DFT results

Calculations on CuPdAsS₂ in No. 36 with r²SCAN yield a density of states at the Fermi level of 0.29 per eV per atom.
Calculations on UTc₂Cu in No. 123 with r²SCAN yield a density of states at the Fermi level of 0.79 per eV per atom.
With r²SCAN, we obtain for TlMgRu₂O₈ in No. 12 a density of states at the Fermi level of 0.30 per eV per atom.
Calculations on TiVRuSn in No. 216 with r²SCAN yield a density of states at the Fermi level of 0.037 per eV per atom.
Calculations on LaZn11 in I41/amd with r²SCAN yield a density of states at the Fermi level of 0.25 per eV per atom.
Calculations on SrLa₈Ir₄ in No. 12 with r²SCAN yield a density of states at the Fermi level of 0.81 per eV per atom.
Calculations on ThOs2Ge2 in I4/mmm with r²SCAN yield a density of states at the Fermi level of 0.50 per eV per atom.
With r²SCAN, we obtain for HfTa₂B₄ in No. 71 a density of states at the Fermi level of 0.13 per eV per atom.
Calculations on Sr₃CaAg₄ in No. 6 with r²SCAN yield a density of states at the Fermi level of 0.53 per eV per atom.
Calculations on Ba2Mg3Pt2 in C2/m with r²SCAN yield a density of states at the Fermi level of 0.45 per eV per atom.
With r²SCAN, we obtain for YSc₂Ir₃ in No. 123 a density of states at the Fermi level of 0.29 per eV per atom.
With r²SCAN, we obtain for La7Co2Ga2 in Cmmm a density of states at the Fermi level of 0.84 per eV per atom.
Calculations on MgPt₂Al₅ in No. 71 with r²SCAN yield a density of states at the Fermi level of 0.33 per eV per atom.
Calculations on Ba2GaSbAs in P21/m with r2SCAN+rVV10 yield a density of states at the Fermi level of 0.42 per eV per atom.
Calculations on Co₂Rh₃Ir₃ in No. 71 with r²SCAN yield a density of states at the Fermi level of 0.96 per eV per atom.
Calculations on Sc₃NbO in No. 221 with r²SCAN yield a density of states at the Fermi level of 0.88 per eV per atom.
With r²SCAN, we obtain for YRu₂SiP in No. 107 a density of states at the Fermi level of 0.31 per eV per atom.
With r²SCAN, we obtain for Na₂Cu₂MnTe₄ in No. 12 a density of states at the Fermi level of 0.44 per eV per atom.
With r²SCAN, we obtain for La₂Rh₄Sb₃ in No. 64 a density of states at the Fermi level of 0.62 per eV per atom.
With r²SCAN, we obtain for SrYAuSi3 in Fmmm a density of states at the Fermi level of 0.41 per eV per atom.
Calculations on Y2Sc3Pt4 in P21/c with r²SCAN yield a density of states at the Fermi level of 0.67 per eV per atom.
With r²SCAN, we obtain for MgPdIr₂O₆ in No. 65 a density of states at the Fermi level of 0.41 per eV per atom.
Calculations on InSnSe₂ in No. 166 with r2SCAN+rVV10 yield a density of states at the Fermi level of 0.46 per eV per atom.
With r²SCAN, we obtain for YSc₂Au₂ in No. 127 a density of states at the Fermi level of 1.23 per eV per atom.